Calculated properties

an As vacancy with added 2 F near the interface of Al2O3 on As-terminated In0.5Ga0.5As(001), 1.1 Å into the In0.5Ga0.5As from interface 1, the upper As-terminated (001) face of In0.5Ga0.5As against Al2O3 by hybrid DFT (HSE06) (remark: one site in one model; not checked against measurements) => binding energy (positive if bound) relative to 2 separate atoms of interstitial F 8.6 Å into the In0.5Ga0.5As (Fermi level at the VBM of In0.5Ga0.5As) 5.07 eV, binding energy (positive if bound) relative to 2 separate atoms of interstitial F 8.6 Å into the In0.5Ga0.5As (Fermi level at mid-gap of In0.5Ga0.5As) 5.15 eV, binding energy (positive if bound) relative to 2 separate atoms of interstitial F 8.6 Å into the In0.5Ga0.5As (Fermi level at the CBM of In0.5Ga0.5As) 4.63 eV